Calculated properties

- gas-phase reaction SiMe3(O2CH) → SiHMe3 + CO2: CCSD(T)//PBE0-D3(BJ) (remark: not checked against measurements) Δ‡H at 298 K (one step) 240.7 kJ/mol
- reaction cyclo[CCCHCHCH]* → cyclo[CCCCHCH]* + H* on RuAl(100): non-spin-polarized r2SCAN+rVV10//rev-vdW-DF2 in VASP (remark: the same calculation in rev-vdW-DF2 missed its lab check; these minima needn't be the lowest) forward E_b with the local minimum just ahead of the TS on the path as initial state 1.457 eV, transition-state energy relative to the local minimum just after it on the reaction path 0.520 eV
- amorphous Si2N2O slab bearing NH2 (1.7 nm⁻²), OH (3.4 nm⁻²) and NH (3.4 nm⁻²), reaction PH3 → PH2* + H* (with the H going to the surface's N or O, opening one of the surface's Si-N bonds), supercell area of 1.18 nm²: r2SCAN+rVV10 (remark: this method missed its lab check on barriers; its edge-sharing tetrahedra may be unusually reactive; one patch of a glass that a learned potential made; the slab has a lower form) energy barrier with respect to the adsorbed state 1.84 eV, ΔE‡ relative to the separated reactants 1.51 eV
- the reaction Ti(HI)NI* → TiNI* + HI* on N/Ti-terminated TiN(100): harmonic transition-state theory on RPBE//rev-vdW-DF2 log10(k_f/s⁻¹) at 200 °C 8.1, log10(k_f/s⁻¹) at 300 °C 8.9, log10(k_f/s⁻¹) at 400 °C 9.5, log10 of the reverse reaction rate per site in s⁻¹ at unit coverages and 300 °C 11.7
- Ru2Al3 [I4/mmm], vacancies created by randomly removing Ru atoms, Ru-site fraction 15%, overall site fraction 6.0/100, no phonons, direction-averaged: LDA + Kubo-Greenwood on PBEsol geometries (remark: not checked against measurements) residual resistivity ρ_0 114 micro-ohm cm, residual resistivity per unit defect concentration 19 μΩ cm per % of sites
- (101) face of alpha-cristobalite SiO2 carrying 4.9 hydroxyls per square nanometre as single silanols, C atom (in C10H25HfN2O; bonded to 3 H and C; one of 5 alike) of the adsorbed product of the step O-Hf(NEtMe)3* + tBuOH → O-Hf(NEtMe)2(OtBu)* + HNEtMe (earlier: Hf(NEtMe)4 binds at O-H and loses NEtMe as HNEtMe), θ = 0.61 nm⁻²: HSE06 ΔSCF on r2SCAN+rVV10 geometries (remark: its lab check passed, but had no case like this; the product may have lower forms) C 1s binding energy (referenced to the vacuum level of the adsorbate-free surface, calibrated to one measured line) 289.95 eV
- a-HfO2 functionalized with OH at 6.7 groups/nm², C atom (in C8H25N4Zr; bonded to 3 H and N; one of 8 alike) of reacted Zr(NMe2)4 (turned into C8H25N4Zr (with H from the slab, on Hf and O)), θ = 0.84 nm⁻²: HSE06 ΔSCF on r2SCAN+rVV10 geometries (remark: its lab check passed, but had no case like this; one small patch, and a learned potential made the glass; other products may be lower) C 1s binding energy (referenced to the vacuum level of the adsorbate-free surface, calibrated to one measured line) 290.46 eV
- P substituting for one Ti atom at a depth of 1.3 Å in Al-terminated γ-TiAl(110), Miller indices refer to the four-atom cell: rev-vdW-DF2 Δz of P from the topmost clean-surface atoms (positive outward) -1.13 Å, Δr(P) relative to the lattice site 0.19 Å, P–Ti NN distance 2.57 Å, P–Al NN distance 2.74 Å, q_Bader(P) -1.60 e, max. host atom displacement 0.27 Å